Task: estimate the r²SCAN with HSE06 band edges result for scandium on the aluminum site in hexagonal AlCOSc in P63mc (under the most favorable growth conditions for the defect).
Answer: formation energy with the Fermi level at midgap 1.08 eV

Q: What does r2SCAN give for the orthorhombic AuCaIn(210) surface in Pnma (top layer Au, then Ca)?
A: The perpendicular relaxation of the outermost gold atoms away from the slab's central plane is -0.39 angstrom.

Task: estimate the r²SCAN+rVV10 with HSE06 band edges result for a sulfur vacancy in monoclinic BiInS3 in P21/m (2e site (0.75, 0.25, 0.48)) (remark: further charges may be stable).
Answer: 0–0 transition energy for electron capture starting from charge state +1 1.15 eV, lattice relaxation energy for electron capture by the +1 charge state 0.50 eV, average phonon energy ⟨ħω⟩ for electron trapping at a defect of charge +1 21 meV, lower limit of the Huang-Rhys parameter for electron capture at q = +1 24.0, classical CC-diagram barrier to nonradiative electron trapping by a defect of charge +1 0.22 eV and luminescence band maximum for radiative capture of an electron by the defect with charge +1 0.65 eV

Task: estimate the r2SCAN result for the (101) surface of Ni3Ge in I4/mmm (ending in Ge over Ni).
Answer: E_vac − E_F 4.79 eV

Q: What does r2SCAN give for silicon-vacancy-assisted migration of silicon-site boron in orthorhombic nickel monosilicide in Pnma?
A: The E_mig along [0 1 0] is 0.90 eV, the highest solute-jump saddle-point energy E_sp is 0.41 eV and the upper bound on the 3D migration barrier is 1.45 eV.

Task: estimate the r²SCAN+rVV10 result for the monoclinic CaF8Sb2(001) surface in C2/m (top layer Sb, then F, from the bulk band edges).
Answer: CBM depth below vacuum 2.01 eV

Task: estimate the r2SCAN result for the L12 AgCu3(100) surface in Pm-3m (top layer CuAg, then 2 Cu).
Answer: E_vac − E_F 4.38 eV

Q: What does r²SCAN with HSE06 band edges give for a substitutional antimony impurity at the germanium site in tetragonal GeP4SiZn2 in I-4?
A: The (+1/0) defect level above the top of the valence band is 1.51 eV, the (+1/0) defect level below the bottom of the conduction band is 0.37 eV, the (0/−1) defect level above the top of the valence band is 1.81 eV and the (0/−1) defect level below the bottom of the conduction band is 0.07 eV.

Task: estimate the r2SCAN result for the (111) surface of rock-salt ScSe in Fm-3m (ending in half a plane of Sc over Se).
Answer: surface energy σ 1.20 J m⁻²

Q: What does r²SCAN with HSE06 band edges give for a substitutional indium impurity at the silicon site in beta-iron disilicide (Wyckoff position 16g (0.13, 0.23, 0.45))?
A: The emission FWHM at 300 K for electron capture in charge state 0 is 0.26 eV.

Task: estimate the r2SCAN result for the (010) surface of SmTiO3Cl in C2/m (ending in SmTiO3Cl over SmTiO3Cl, from the bulk band edges) (remark: 4f levels left out).
Answer: valence band maximum below the vacuum level 6.95 eV

Task: estimate the r2SCAN result for the A15 Mo3Pt(110) surface (top layer half a plane of Mo, then Mo and Pt).
Answer: direction-averaged surface stress (tensile positive) 0.3 N/m

Task: estimate the r²SCAN+rVV10 with HSE06 band edges result for interstitial H in Ag2InGaSe4 in I-4 (remark: further charges may be stable).
Answer: (+1/−1) defect level above the top of the valence band 1.17 eV and (+1/−1) defect level below the bottom of the conduction band 0.01 eV

Q: What does HSE06 give for the orthorhombic Cd2HgSeTe2(100) surface in Cmc21 (top layer Cd, then Te, from the bulk band edges)?
A: The valence band maximum below the vacuum level is 5.65 eV.

Task: estimate the HSE06 result for Cd vacancy in Cd4TeSeS2 in I-42m (remark: further charges may be stable).
Answer: (+2/0) defect level above the top of the valence band 0.53 eV, (+2/0) defect level below the bottom of the conduction band 1.06 eV, (0/−2) defect level above the top of the valence band 0.91 eV and (0/−2) defect level below the bottom of the conduction band 0.68 eV

Task: estimate the r2SCAN result for monoclinic AgF4OV in P21/c.
Answer: energy above hull (E_hull) 0.0 meV/atom, cohesive energy (E_coh) 4.45 eV per atom and theoretical density 4.56 g cm⁻³

Q: What does HSE06 give for the hexagonal As4KN3O6(0001) surface in P6/mmm (top layer half a plane of K, then 3 O, from the bulk band edges)?
A: The CBM depth below vacuum is 1.37 eV.

Q: What does r2SCAN give for the (100) surface of Li2CuO2 in C2/m (ending in Li over O)?
A: The surface energy σ is 0.86 J m⁻².

Q: What does r²SCAN+rVV10 give for the (001) surface of C16H26Cu2N4O12 in P-1 (ending in H (out of H2O) over CN and CH3, from the bulk band edges)?
A: The CBM depth below vacuum is 4.29 eV.

Task: estimate the r²SCAN+rVV10 with HSE06 band edges result for interstitial hydrogen in hexagonal AuK5P2 in P63/mmc (under the most favorable growth conditions for the defect) (remark: further charges may be stable).
Answer: formation energy with the Fermi level at midgap 0.77 eV

Q: What does r2SCAN give for the rhombohedral GaO6RhSr3(11-20) surface in R-3c (top layer 2 Sr, then 2 O)?
A: The surface energy σ is 1.08 J m⁻².

Q: What does r2SCAN give for a neutral titanium vacancy in brookite titanium dioxide (Ti-rich)?
A: The variation of the total magnetic moment is 0.0 μB.

Q: What does r2SCAN give for the cubic Ge7Ir3(110) surface in Im-3m (top layer half a plane of Ge, then IrGe)?
A: The perpendicular relaxation of the outermost germanium atoms away from the slab's central plane is -0.14 angstrom.

Q: What does r2SCAN give for oxygen on the nitrogen site paired with oxygen on the nitrogen site in sinoite (disilicon dinitride oxide) (remark: the host may rearrange around O_N–O_N(-1))?
A: The binding energy E_b (isolated defects minus complex) for (O(N)-O(N))⁻¹ from O(N)⁻¹ + O(N)⁰ is 1.41 eV.

Q: What does r²SCAN+rVV10 with HSE06 band edges give for a substitutional tellurium impurity at the iodine site in tetragonal TmOI (thulium oxyiodide) in P4/nmm?
A: The 0–0 transition energy for electron capture starting from charge state 0 is 2.92 eV, the lattice relaxation energy for electron capture by the 0 charge state is 0.71 eV, the average phonon energy ⟨ħω⟩ for electron trapping at a defect of charge 0 is 22 meV, the lower limit of the Huang-Rhys parameter for electron capture at q = 0 is 32.5, the classical CC-diagram barrier to nonradiative electron trapping by a defect of charge 0 is 1.71 eV and the luminescence band maximum for radiative capture of an electron by the defect with charge 0 is 2.21 eV.

Task: estimate the HSE06 result for the (001) surface of Ag2Ga2TeSe3 in C2 (ending in Ag over Te, from the bulk band edges).
Answer: CBM depth below vacuum 4.20 eV

Task: estimate the r2SCAN result for the orthorhombic Ca2GePd2(100) surface in Fdd2 (top layer half a plane of Ge, then CaPd).
Answer: direction-averaged surface stress (tensile positive) 1.3 N/m

Task: estimate the r²SCAN+U result for the orthorhombic MnO8Sc2Te(112) surface in Cmmm (top layer 4 O, then MnSc2Te).
Answer: position of filled surface states above the valence band edge 0.49 eV and direction-averaged surface stress (tensile positive) 1.1 N/m

Q: What does r²SCAN with HSE06 band edges give for a substitutional neodymium impurity at the barium site in monoclinic Ba2O8Sn3 in C2/m (remark: further charges may be stable)?
A: The N_unpaired (excluding 4f, q = +1) is 0.00 and the N_unpaired (excluding 4f, q = 0) is 1.

Q: What does r2SCAN give for the rhombohedral Cu2Mn3NiO8(10-11) surface in R-3m (top layer half a plane of Mn, then Cu)?
A: The perpendicular relaxation of the outermost manganese atoms away from the slab's central plane is -0.09 angstrom.

Q: What does r²SCAN+U give for the beta-nickel pyrophosphate(11-1) surface (top layer half a plane of O, then half a plane of O and P)?
A: The position of filled surface states above the valence band edge is 1.18 eV, the lowest empty surface level below the bottom of the conduction band is 0.36 eV and the direction-averaged surface stress (tensile positive) is 1.9 N/m.

Q: What does r²SCAN+rVV10 with HSE06 band edges give for a substitutional lithium impurity at the strontium site in orthorhombic GeOSr3 in Pnma (8d (0.22, 0.03, 0.72), at the defect's most favourable chemical potentials)?
A: The formation energy with the Fermi level at midgap is 0.48 eV.